Computed values

Q: What does r2SCAN give for ordered In$_{0.5}$Al$_{0.5}$O (No. 166)?
A: The lattice mismatch strain with SrTiO$_3$(111) for the best simple match that retains symmetry is 4.6 %.

Task: estimate the r2SCAN result for Cd2In3Sn3O12 (R3).
Answer: lattice mismatch strain with SrTiO$_3$(111) for the best simple match that retains symmetry 0.0 %